Formula	Space group	System	Functional	Result
HfMn2AsP	P4/mmm, tetragonal	1 + 1 superlattice	revTPSS	electronic DOS in a window of about ±0.4 eV centered on the Fermi energy 0.800 states/eV per atom
ZrMnZn3Hg	R3m, rhombohedral	-	SevenNet-l3i5 (machine-learned potential)	bulk modulus B 88 GPa
TaTi	Pmmm, orthorhombic	1 + 1 superlattice	r2SCAN meta-GGA	electronic DOS in a window of about ±0.4 eV centered on the Fermi energy 1.196 states/eV per atom
Ta4Al3Si3	P2/c, monoclinic	2 + 2 superlattice	mTASK	calculated energy gap 0.0 eV